First-principles data

Q: What does r2SCAN+rVV10 give for triclinic C11H17F3N2O2 (P-1)?
A: The hole effective mass mh* at 11° from [100] is 1.9 m0 and the hole effective mass mh* at 11° from the b* axis is 4.5 m0.

Q: What does r2SCAN+U+rVV10 give for trigonal Ti3PoCl7 (P3m1)?
A: The in-plane (ab) hole effective mass is 2.5 m0 and the hole eff. mass (c direction) is 5.0 m0.

Task: estimate the r2SCAN+rVV10 result for monoclinic C10H10Cl4OTi2 (P2_1/c).
Answer: effective mass of holes in the b direction 1.1 m0 and hole effective mass mh* at 2° from [100] 36 m0

Task: estimate the r2SCAN+U result for Ga4V2O9 (P-3c1).
Answer: in-plane (ab) hole effective mass 3.9 m0 and hole eff. mass (c direction) 4.8 m0

Task: estimate the r2SCAN+U+rVV10 result for BaMnSn2Br8 (P-1).
Answer: m*h (15° off [11−1]) 1.8 m0, m*h (12° off [1−1−1]) 2.5 m0 and m*h (18° off [101]) 14 m0

Task: estimate the r2SCAN meta-GGA result for rhombohedral Cs2CeW3O12 (R-3m).
Answer: in-plane (ab) hole effective mass 3.6 m0 and hole eff. mass (c direction) 1.5 m0

Task: estimate the r2SCAN+rVV10 result for monoclinic Ba2SrGa2As4 (C2/m).
Answer: hole effective mass mh* at 8° from the (001) normal 0.31 m0, effective mass of holes in the b direction 0.95 m0 and hole effective mass mh* at 8° from [100] 0.99 m0

Task: estimate the r2SCAN+rVV10 result for rhombohedral Tl2Zr(BO3)2 (R-3m).
Answer: in-plane (ab) hole effective mass 1.5 m0 and hole eff. mass (c direction) 9.4 m0

Task: estimate the r2SCAN+U result for alpha-sodium vanadium oxyphosphate.
Answer: mh at 6° to the (100) plane normal 2.0 m0 and effective mass of holes in the b direction 14 m0

Q: What does r2SCAN meta-GGA give for orthorhombic LiCm2HO3 (Immm)?
A: The m*h,a is 0.94 m0, the effective mass of holes in the b direction is 1.4 m0 and the hole eff. mass (c direction) is 9.6 m0.

Q: What does r2SCAN meta-GGA give for aluminium cyclohexaphosphate (AlP3O9)?
A: The hole effective mass at 9 degrees from the crystallographic c direction is 6.9 m0, the mh at 9° to the (100) plane normal is 12 m0 and the effective mass of holes in the b direction is 17 m0.

Q: What does r2SCAN meta-GGA give for triclinic dipotassium tetraborate (P-1)?
A: The mh at 22° to the (100) plane normal is 6.6 m0 and the effective hole mass along a direction 18 degrees from the crystallographic b axis is 15 m0.